Computed values

Q: What does G0W0@r²SCAN, before the exciton give for BaZn$_{2}$O$_{3}$ [Immm]?
A: The calculated band gap by G0W0, before the exciton is 3.54 eV.

Task: estimate the G0W0@r²SCAN, before the exciton result for Y$_{3}$Si$_{6}$N$_{11}$ [P4bm].
Answer: calculated band gap by G0W0, before the exciton 4.80 eV

Q: What does G0W0@r²SCAN, before the exciton give for Ba$_{5}$SrO$_{6}$ [C2/m]?
A: The calculated band gap by G0W0, before the exciton is 4.01 eV.

Task: estimate the G0W0@r²SCAN, before the exciton result for Cd$_{7}$Be$_{8}$SnO$_{16}$ [I-4].
Answer: calculated band gap by G0W0, before the exciton 1.56 eV

Q: What does G0W0@r²SCAN, before the exciton give for monoclinic aluminum orthoniobate?
A: The calculated band gap by G0W0, before the exciton is 6.06 eV.

Q: What does G0W0@r²SCAN, before the exciton give for tetragonal yttrium digermanate?
A: The calculated band gap by G0W0, before the exciton is 6.70 eV.

Task: estimate the G0W0@r²SCAN, before the exciton result for Na6ZnZr3Si2O8(PO4)4 [P1].
Answer: calculated band gap by G0W0, before the exciton 7.66 eV

Task: estimate the G0W0@r²SCAN, before the exciton result for RbHfF5 [Cmce].
Answer: calculated band gap by G0W0, before the exciton 11.46 eV

Q: What does G0W0@r²SCAN, before the exciton give for ZnGa$_{2}$SiAs$_{4}$ [I-42m]?
A: The calculated band gap by G0W0, before the exciton is 1.80 eV.

Task: estimate the G0W0@r²SCAN, before the exciton result for AgZn3InS5 [P1].
Answer: calculated band gap by G0W0, before the exciton 2.60 eV

Task: estimate the G0W0@r²SCAN, before the exciton result for thortveitite-type indium digermanate.
Answer: calculated band gap by G0W0, before the exciton 4.53 eV

Q: What does G0W0@r²SCAN, before the exciton give for CdC$_{6}$H$_{9}$N$_{9}$·3H$_{2}$O [Cc]?
A: The calculated band gap by G0W0, before the exciton is 7.74 eV.

Q: What does G0W0@r²SCAN, before the exciton give for ZrWO$_{5}$ [C2/c]?
A: The calculated band gap by G0W0, before the exciton is 5.07 eV.

Task: estimate the G0W0@r²SCAN, before the exciton result for HoSeBr [Pmmn] (remark: 4f levels left out).
Answer: calculated band gap by G0W0, before the exciton 4.07 eV

Q: What does G0W0@r²SCAN, before the exciton give for rock-salt SrS [Fm-3m]?
A: The calculated band gap by G0W0, before the exciton is 4.41 eV.

Q: What does G0W0@r²SCAN, before the exciton give for Ba$_{3}$SrO$_{4}$ [Pm-3m]?
A: The calculated band gap by G0W0, before the exciton is 4.05 eV.

Task: estimate the G0W0@r²SCAN, before the exciton result for K$_{2}$Ti$_{3}$O$_{7}$ [P2$_{1}$/m].
Answer: calculated band gap by G0W0, before the exciton 5.17 eV

Q: What does G0W0@r²SCAN, before the exciton give for chernovite (yttrium orthoarsenate)?
A: The calculated band gap by G0W0, before the exciton is 7.27 eV.

Q: What does G0W0@r²SCAN, before the exciton give for double perovskite Ba$_{2}$ScNbO$_{6}$ [Fm-3m]?
A: The calculated band gap by G0W0, before the exciton is 4.64 eV.

Task: estimate the G0W0@r²SCAN, before the exciton result for BaSr$_{3}$Ti$_{4}$O$_{12}$ [I4mm].
Answer: calculated band gap by G0W0, before the exciton 3.68 eV

Task: estimate the G0W0@r²SCAN, before the exciton result for orthorhombic bismuth orthotantalate.
Answer: calculated band gap by G0W0, before the exciton 4.72 eV

Task: estimate the G0W0@r²SCAN, before the exciton result for KS2O3 [Cc].
Answer: calculated band gap by G0W0, before the exciton 6.55 eV

Task: estimate the G0W0@r²SCAN, before the exciton result for Sr24SnGe7O40 [Imm2].
Answer: calculated band gap by G0W0, before the exciton 4.99 eV

Q: What does G0W0@r²SCAN, before the exciton give for Cd$_{3}$TeS$_{2}$ [Fdd2]?
A: The calculated band gap by G0W0, before the exciton is 1.91 eV.

Q: What does G0W0@r²SCAN, before the exciton give for corundum-type Mg$_{4}$Ta$_{2}$O$_{9}$?
A: The calculated band gap by G0W0, before the exciton is 6.94 eV.

Task: estimate the G0W0@r²SCAN, before the exciton result for ErZnAsO [P4/nmm] (remark: 4f levels left out).
Answer: calculated band gap by G0W0, before the exciton 2.08 eV

Q: What does G0W0@r²SCAN, before the exciton give for Hf$_{2}$N$_{2}$S [P-3m1]?
A: The calculated band gap by G0W0, before the exciton is 1.90 eV.

Task: estimate the G0W0@r²SCAN, before the exciton result for zircon-type LuVO4 [I41/amd].
Answer: calculated band gap by G0W0, before the exciton 5.15 eV

Q: What does G0W0@r²SCAN, before the exciton give for ZrGe2O6 [P-31m]?
A: The calculated band gap by G0W0, before the exciton is 5.89 eV.